First-principles data

## trigonal tungsten molybdenum sulfide (WMoS$_4$) [P-3m1], lattice fixed to that of WMoSe$_4$
rVV10 results
mean distance to the nearest neighbour: 2.476 Å
mean distance from the S site to its 3 nearest neighbours: 2.476 Å

## Ta2Nb2VMoN6 [P-6], +3% uniaxial strain along [0001], other dimensions held
r²SCAN results
mean distance to the nearest neighbour: 2.067 Å
shortest distance from Nb to its first shell of neighbours: 2.175 Å
longest distance from Nb to its first shell of neighbours: 2.192 Å

## Y4O4SeTe [C2/m], on the lattice of Sb4O4SeTe
PBE+D3(BJ) results
mean distance to the nearest neighbour: 2.409 Å
mean distance from the Y site to its first shell of neighbours: 2.206 Å

## orthorhombic Sn$_2$S$_3$Se [Ima2], biaxially strained by +1% in the (001) plane, cell otherwise fixed
PBE results
mean distance to the nearest neighbour: 2.628 Å
shortest distance from Sn to its first shell of neighbours: 2.601 Å
longest distance from Sn to its first shell of neighbours: 2.733 Å

## vanadium diselenide, nanosheet, uniaxial ε = -0.5% along the shortest lattice translation
PBEsol results
remark: not the ground state
mean distance to the nearest neighbour: 2.460 Å
height between the outermost atoms: 3.173 Å
shortest distance from V to its first shell of neighbours: 2.460 Å
longest distance from V to its first shell of neighbours: 2.463 Å
transverse strain in the plane: 0.074 %

## tetragonal strontium niobium titanium oxide (Sr$_2$NbTiO$_6$) [P4/mmm], shear strain of +4.5% between the [110] and [001] directions
LDA results
mean distance to the nearest neighbour: 2.099 Å
shortest distance from O to its first shell of neighbours: 1.947 Å
longest distance from O to its first shell of neighbours: 1.980 Å

## monoclinic TiSi$_2$O$_6$ [C2], uniaxial ε_[010] = +1.6%, ε$_⊥$ = 0
PBEsol results
mean distance to the nearest neighbour: 1.647 Å
shortest distance from Ti to its first shell of neighbours: 1.801 Å
longest distance from Ti to its first shell of neighbours: 1.806 Å

## tetragonal Fe-Mn-Pt-Ni compound Fe$_3$MnPtNi [P4mm], biaxially strained by -2.25% in the (001) plane, cell otherwise fixed
PBEsol results
remark: doubtful
mean distance to the nearest neighbour: 2.447 Å
shortest distance from Ni to its first shell of neighbours: 2.452 Å
longest distance from Ni to its first shell of neighbours: 2.502 Å

## HfTaSe4, sheet, +1% biaxial strain in its plane
PBE results
mean distance to the nearest neighbour: 2.637 Å
height between the outermost atoms: 3.233 Å
shortest distance from Se to its first shell of neighbours: 2.624 Å
longest distance from Se to its first shell of neighbours: 2.685 Å

## InGaSe2, sheet, +3.2% uniaxial strain along a shortest lattice vector, other dimensions held
PBE results
mean distance to the nearest neighbour: 2.595 Å
height between the outermost atoms: 5.065 Å
shortest distance from Se to its first shell of neighbours: 2.542 Å
longest distance from Se to its first shell of neighbours: 2.660 Å

## trigonal HfSiCSn [P3m1], lattice fixed to that of GeSiCSn
rVV10 results
mean distance to the nearest neighbour: 2.286 Å
mean distance from the Hf site to its first shell of neighbours: 2.802 Å

## HfZr2Al2N5 [R-3m], on the lattice of HfZr2V2N5
PBEsol results
mean distance to the nearest neighbour: 2.133 Å
mean distance from the Al site to its 6 nearest neighbours: 2.098 Å

## rhombohedral Fe$_3$TeO$_6$ [R3], uniaxial ε_[0001] = +1.5%, ε$_⊥$ = 0
PBE results
mean distance to the nearest neighbour: 2.015 Å
shortest distance from Fe to its first shell of neighbours: 1.962 Å
longest distance from Fe to its first shell of neighbours: 2.162 Å

## table salt, lattice fixed to that of NaBr
PBEsol results
mean distance to the nearest neighbour: 2.965 Å
mean distance from the Cl site to its 6 nearest neighbours: 2.965 Å

## BaSn3O4, sheet
PBEsol results
mean distance to the nearest neighbour: 2.191 Å
height between the outermost atoms: 2.478 Å
lattice constant a: 4.263 Å
lattice constant b: 7.191 Å
mean distance from the Ba site to its 4 nearest neighbours: 2.494 Å

## tetragonal barium scandium hafnium oxide (BaSc$_2$HfO$_6$) [P4/mmm], lattice fixed to that of BaAl$_2$HfO$_6$
PBEsol results
mean distance to the nearest neighbour: 2.001 Å
mean distance from the Sc site to its 6 nearest neighbours: 1.888 Å

## cubic copper aluminum chromium sulfide (CuAlCr$_4$S$_8$) [F-43m], biaxially strained by +1% in the (111) plane, cell otherwise fixed
PBE results
mean distance to the nearest neighbour: 2.336 Å
shortest distance from S to its first shell of neighbours: 2.304 Å
longest distance from S to its first shell of neighbours: 2.472 Å

## tungsten molybdenum selenide (WMoSe$_4$), nanosheet, ΔL/L$_0$ = +3.6% along the in-plane direction orthogonal to a shortest lattice vector, other dimensions clamped
PBEsol results
mean distance to the nearest neighbour: 2.523 Å
height between the outermost atoms: 3.295 Å
shortest distance from W to its first shell of neighbours: 2.526 Å
longest distance from W to its first shell of neighbours: 2.542 Å

## monoclinic Ta-W-Mo compound TaWMo$_2$ [P2/m], biaxially strained by +2% in the (001) plane, cell otherwise fixed
r²SCAN results
mean distance to the nearest neighbour: 2.775 Å
shortest distance from Mo to its first shell of neighbours: 2.774 Å
longest distance from Mo to its first shell of neighbours: 2.830 Å

## NiO2, sheet, +3% biaxial strain in its plane
PBEsol results
mean distance to the nearest neighbour: 1.884 Å
height between the outermost atoms: 1.795 Å
shortest distance from Ni to its first shell of neighbours: 1.884 Å
longest distance from Ni to its first shell of neighbours: 1.884 Å

## VWS2Se2, sheet
PBEsol results
mean distance to the nearest neighbour: 2.392 Å
height between the outermost atoms: 3.198 Å
lattice constant a: 3.200 Å
lattice constant b: 5.549 Å
mean distance from the W site to its 6 nearest neighbours: 2.460 Å

## orthorhombic B$_4$N$_3$As [Amm2], lattice fixed to that of B$_4$N$_3$P
r²SCAN+rVV10 results
mean distance to the nearest neighbour: 1.522 Å
mean distance from the As site to its 3 nearest neighbours: 1.723 Å

## monoclinic PtRuGeSi [Pm], lattice fixed to that of PtNiGeSi
PBEsol results
mean distance to the nearest neighbour: 2.403 Å
mean distance from the Ru site to its 10 nearest neighbours: 2.593 Å

## monoclinic hafnium tantalum carbide (HfTaC$_2$) [Pm], shear strain of +4.5% between the [001] and [010] directions
r²SCAN results
mean distance to the nearest neighbour: 2.223 Å
shortest distance from Hf to its first shell of neighbours: 2.244 Å
longest distance from Hf to its first shell of neighbours: 2.351 Å

## tetragonal barium hafnium sulfide [P4mm], lattice fixed to that of SrHfS$_3$
PBEsol results
mean distance to the nearest neighbour: 2.640 Å
mean distance from the Ba site to its 4 nearest neighbours: 3.414 Å

## Bi2Te3, sheet
PBE results
mean distance to the nearest neighbour: 3.121 Å
height between the outermost atoms: 7.572 Å
lattice constant a: 4.423 Å
mean distance from the Te site to its first shell of neighbours: 3.181 Å

## trigonal MoVS$_2$Te$_2$ [P3m1], uniaxial ε_[1-100] = +1.5%, ε$_⊥$ = 0
PBE+D3(BJ) results
mean distance to the nearest neighbour: 2.487 Å
shortest distance from S to its first shell of neighbours: 2.335 Å
longest distance from S to its first shell of neighbours: 2.431 Å

## cubic Zr-Pd compound ZrPd$_5$ [F-43m], lattice fixed to that of ZrCu$_5$
PBEsol results
mean distance to the nearest neighbour: 2.536 Å
mean distance from the Pd site to its first shell of neighbours: 2.581 Å

## VSnSe4, sheet, -0.8% biaxial strain in its plane
PBEsol results
mean distance to the nearest neighbour: 2.511 Å
height between the outermost atoms: 3.150 Å
shortest distance from Se to its first shell of neighbours: 2.454 Å
longest distance from Se to its first shell of neighbours: 2.717 Å

## molybdenum diselenide, nanosheet, lattice fixed to that of MoS$_2$
PBEsol results
mean distance to the nearest neighbour: 2.493 Å
height between the outermost atoms: 3.423 Å
mean distance from the Se site to its 3 nearest neighbours: 2.493 Å

## zirconium(IV) sulfide, nanosheet, lattice fixed to that of ZrSe$_2$
PBEsol results
mean distance to the nearest neighbour: 2.570 Å
height between the outermost atoms: 2.793 Å
mean distance from the S site to its 3 nearest neighbours: 2.570 Å

## BaPd5 [P6/mmm], +4.5% shear strain between [11-20] and [1-100]
LDA results
mean distance to the nearest neighbour: 2.722 Å
shortest distance from Pd to its first shell of neighbours: 2.636 Å
longest distance from Pd to its first shell of neighbours: 2.770 Å